Simulation summary

At the r²SCAN level, a •N≡Si2Ga dangling bond with an added H, near the interface of Si3N4 on polar-face Al0.25Ga0.75N (1.1 Å on the a-Si3N4 side of interface 1, Al0.25Ga0.75N(0001) metal face) (remark: one site in one model; this method missed its lab check) shows a N-H bond length (charge state 0) of 1.033 Å, a harmonic N-H stretch wavenumber (charge state 0) of 3077 cm-1, an anharmonic N-H stretch wavenumber (charge state 0) of 2803 cm-1, a harmonic N-D stretch wavenumber (charge state 0) of 2249 cm-1 and an anharmonic N-D stretch wavenumber (charge state 0) of 2103 cm-1.